[PET-MAD-S 1.6+D3(BJ) (machine-learned potential)] MgHgSiGeP4 in I-4, no. 82: bulk modulus B0 = 75 GPa
[HSE06] CsLi2BiBr6 in R-3, +0.5% biaxial strain in the (10-10) plane: calculated VBM–CBM gap = 4.24 eV
[r2SCAN] In2PBi in P3m1: cell volume per atom = 31.7 A^3/atom
[PBEsol] VRuIrGa in F-43m, no. 216, under an applied pressure of 1.5 GPa: calculated VBM–CBM gap = 0.00 eV
[PBEsol] Sr3Sc2O6 in I4/mmm: calculated direct gap Eg,dir = 2.595 eV
[PBEsol] Sr2SiO4 in P21/m, at 4 GPa: min. optical phonon freq. at Γ (imag. as negative) = 50.99 1/cm, mean electronic dielectric constant ε∞ = 3.250, isotropically averaged refractive index n(λ → ∞) = 1.803 [expt.: Sr2SiO4 (phase not stated) at ambient pressure: refractive index 1.7275 (at 589 nm, least principal value)]
[r2SCAN] WMnMoAl in F-43m, no. 216: D(E) averaged from about 0.2 eV below to about 0.2 eV above EF = 0.766 states/eV per atom, average vF = 3.190 10⁵ m/s, spin polarization around the Fermi energy = -8.44 %, largest on-site spin moment = 3.420 Bohr magnetons
[PET-OMAD-S (machine-learned potential)] KRbMg2Sb2 in P4mm, no. 99: cell volume per atom = 32.1 A^3/atom
[HISS+SOC] In5Al3N4Sb4 in R3m, no. 160: calculated VBM–CBM gap = 0.00 eV
[r2SCAN] WRu2Co in P4/mmm, no. 123: resistivity ρ at 300 K = 12.9 μΩ-cm
[MACE-MPA-0 (machine-learned potential)] LaPtGe3 in I4mm, no. 107, uniaxial strain ∥ [001]: -1.5% (remark: without LO-TO splitting): ω_max(Γ) = 223 1/cm
[HSE06] SrCuTeF in P4/nmm, +2.4% uniaxial strain along [100], other dimensions held: calculated VBM–CBM gap = 2.40 eV